Simulation summary

At the r2SCAN meta-GGA level, MgNb2N3 [P63/mcm] shows a theoretical band gap of 0.00 eV.

According to r2SCAN meta-GGA, Al2ZnTi [P4/mmm] has a density of 4.62 g/cm³, an energy above competing phases of -13 meV/atom, a cohesive energy of 3.76 eV/atom and a states at Fermi level of 0.30 per eV per atom.

At the r2SCAN meta-GGA level, TaFe2 [P63/mmc] shows a largest atomic moment of 2.55 μB, a magnetisation of 1.24 T, a size of the spin polarisation at Fermi level of 36 % and a lead of parallel spins over the best other order of 43 meV per magnetic atom.

At the r2SCAN meta-GGA level, Co5Dy2B4 [Fmmm] (remark: 4f moments left out) shows a largest atomic moment of 0.49 μB, a magnetisation of 0.04 T, a size of the spin polarisation at Fermi level of 38 % and a lead of parallel spins over the best other order of 16 meV per magnetic atom.

At the B3LYP level, Zn3BeS4 [R3m] shows an electronic permittivity of 5.08, a lowest optical vibration at Γ of 62 cm⁻¹ and a highest vibration at Γ, with the longitudinal shift of 616 cm⁻¹.

According to HSE06 hybrid DFT, SnLiP [R-3m] (remark: without scattering by electrons; metallic, and in good metals electrons carry most of the heat; the lattice part leaves out scattering by electrons, so may be too high) has a lattice thermal conductivity along a at 300 K by the Boltzmann equation in HSE06 of 3.94 W/(m K), a lattice thermal conductivity along b at 300 K by the Boltzmann equation in HSE06 of 3.94 W/(m K), a lattice thermal conductivity along c at 300 K by the Boltzmann equation in HSE06 of 2.66 W/(m K), a mean lattice thermal conductivity with one isotope of each element at 300 K by the Boltzmann equation in HSE06 of 3.59 W/(m K) and a lattice thermal conductivity in its best direction at 300 K by the Boltzmann equation in HSE06 of 3.94 W/(m K).

At the r²SCAN, from the optical spectrum level, NbMo5 [Cmmm] shows a plasma energy of the free electrons of 7.53 eV.

According to r²SCANh, Al2Mg3N4 [C2/c] has a theoretical least direct gap of 4.21 eV, a density of 3.15 g/cm³ and an energy above competing phases of 96 meV/atom. When Al2Mg3N4 (hexagonal) is measured, the density is 3.05 g/cm³.